Within r2SCAN meta-GGA, diffusion of the pair of substitutional S and a vacancy on Si sites along the coincidence interface of Si-terminated CoSi2(111) with β-Si3N4(0001) (4:1 lattice match, 0° rotation, strains of -1.2% and -1.2% in Si3N4) (remark: this method missed its lab check; an idealized interface; depends on the coverage, as the cell is narrow) is found to have a defect segregation energy, E_seg, from the CoSi2 bulk to the boundary (negative for attraction) of -0.64 eV.

Within r2SCAN meta-GGA, diffusion of the interstitial H along the coincidence interface of Si-terminated CoSi2(111) with Ru(0001) (coincidence lattice with 7:13 surface cells, θ = 5.2°, ε(Ru) = 2%, 2%) (remark: this method missed its lab check; an idealized interface) is found to have a defect segregation energy, E_seg, from the CoSi2 bulk to the boundary (negative for attraction) of -0.80 eV.